First-principles data

Compound  Symmetry  Method  Bulk modulus [GPa]
Hg3BeS4  P-43m  PET-MAD-S 1.6 (machine-learned potential)  64
GaZr4N3  Pm-3m  GGA-PBEsol  199
CuRuMo3Nb3  Pmm2  GGA-PBEsol  235
Mg7Se6Te  R3m  GGA-PBEsol  45
Mn2InGe  P4/mmm  GGA-PBEsol  131
ordered ZrS0.4Se1.2Te0.4  P3m1  r²SCAN+rVV10  33
CdLiNaSiS2Se2  P1  PET-MAD-S 1.6 (machine-learned potential)  37
Cu4IrTa  F-43m  PET-OMat-S (machine-learned potential)  199
CuRhW2  I4/mmm  GGA-PBEsol  279
Cu2GeS3 (copper germanium sulfide)  P31m  PET-OMat-S (machine-learned potential)  67
ordered Sn0.4Si0.4Ge0.2  Cm  SevenNet-0 (machine-learned potential)  54
SnInPt10  C2/m  PET-MAD-S 1.6 (machine-learned potential)  195
Ni4Mn  Immm  GGA-PBEsol  163
NiO2F2  P-1  rVV10  36
AlZr2Hf  I4/mmm  GGA-PBEsol  107
Ni5Sn  Cmmm  GGA-PBEsol  202
Ga3Y  Pm-3m  PET-OMAD-S (machine-learned potential)  76
Nb5MoN6  P-62m  PET-OMat-S (machine-learned potential)  329
ordered Ta0.5Nb0.5Mo5  C2/m  PET-MAD-S 1.6 (machine-learned potential)  176
Cu2Ti  P6/mmm  EAM (force field)  103
Zn5Ca3O8  P3m1  PET-MAD-S 1.6 (machine-learned potential)  110
ordered Sr0.5Ca0.5O  I41/amd  MACE-MPA-0 (machine-learned potential)  93
Ga2Mg6Sr  P4/mmm  GGA-PBEsol  41
ordered Zr0.5Ti0.5PdSi2  P4mm  GGA-PBEsol  142
InZnY10  I4/mmm  GGA-PBEsol  46
Au2AgAl  Cmmm  GGA-PBEsol  143
Tl2ZnSe4  I-42m  LDA  36
ordered In0.5Ga2.5Te2  Cm  GGA-PBEsol  43
Sn2TiWS8  C2/m  GGA-PBEsol  36
Cu3Nb  Pm-3m  rVV10  144
Sr2Ca4TeS5  C2  PET-MAD-S 1.6 (machine-learned potential)  53
MgBe4CdTe6  P3  PET-OMat-S (machine-learned potential)  46